Computed values

r²SCAN gives CuSc8Al7F48 [P-1] (remark: the magnetic order is undecided) a magnetic moment of 0.03 μB per atom.
r²SCAN gives La2RhSi3 [P6/mmm] a shear modulus G of 61 GPa and an elastic modulus of 151 GPa.
r²SCAN predicts that Ti₅NbRh₆ [#71] has a bulk modulus K of 212 GPa.
r²SCAN+rVV10 predicts that Zn₂TeS [#33] has a V/N of 23.4 Å3/atom.